Simulation summary

Formula & Case & Functional & Remark & Binding energy Eb of the ruthenium 3d5/2 level with respect to the Fermi energy after calibration to one experimental line [eV] & Ru 3d5/2 binding energy shift relative to the substrate peak [eV] \\
\hline
uncovered (0001) face of ruthenium & surface Ru atom (bonded to 9 Ru, and to C of the adsorbate; 0.1 Å above the adsorbate-free surface's top heavy atom) beside the adsorbed product of the step Ni(CO)4 → Ni(CO)3* + CO*, coverage 0.99 per nm² & RPBE ΔSCF on r2SCAN+rVV10 geometries & its lab check passed, but had no case like this; the product may have lower forms & 279.92 & -0.08 \\